Calculated properties

We ran r2SCAN on r2SCAN+rVV10 geometries on the adsorbed product of the step Si-H* + Ni(acac)2 → Si-Ni(acac)* + Hacac on silicon (100) surface in the 2×1 reconstruction with one hydrogen atom bonded to each dimer atom (coverage 0.85 per nm²) (remark: the product may have lower forms) and found that its E_vac(with adsorbate) − E_vac(without adsorbate) is -0.44 eV.
When the point defect Y(Zr) in monoclinic zirconium dioxide (P21/c) (net spin 2 μB at charge +1 and 1 μB at charge 0, in a metastable form at charge 0) is calculated with DD-r2SCAN (remark: the same atoms are lower as another defect; such values missed their lab check), the effective phonon energy at charge +1, +1/0 configuration coordinate is 27 meV, the reorganization energy in charge state 0, from the optimized geometry of charge state +1 is 1.32 eV, the Huang–Rhys factor on the q = 0 potential energy surface, starting from the q = +1 structure is 39 and the effective phonon energy at charge 0, +1/0 configuration coordinate is 29 meV.
We ran HSE06 ΔSCF on r2SCAN+rVV10 geometries on a Si atom (in C2H7NSi; bonded to H and N, and to 2 O of the surface) of the adsorbed product of the step O-H* + O-SiH(NMe2)2* → (O)2SiH(NMe2)* + HNMe2 (earlier: SiH(NMe2)3 binds at O-H and loses NMe2 as HNMe2) on amorphous InGaZnO4 with 6.9 OH per nm² (coverage 0.86 per nm²) (remark: its lab check passed, but had no case like this; one small patch, and a learned potential made the glass; the surface is metastable, as it has a lower form; the product may have lower forms) and found that its Si 2p3/2 BE (vs. E_vac of the adsorbate-free surface, one-point calibration to experiment) is 106.01 eV.
We ran r2SCAN+rVV10 on a surface O atom (bonded to 2 Si, and to Mg of the adsorbate; 0.5 Å below the adsorbate-free surface's top heavy atom) beside intact adsorbed MgCp2 on dried a-SiO2 slab with a free OH coverage of 1.4 nm⁻² and strained Si exposed at the surface (coverage 0.69 per nm²) (remark: one small patch, and a learned potential made the glass; the surface is metastable, as it has a lower form; partly dissociated, with a bond stretched by over 18%; at best metastable, as a reacted form is lower) and found that its minimum O–Si bond length is 1.64 Å, its largest bond length d(O–Si) is 1.99 Å and its d(O–Mg_ads) is 1.97 Å.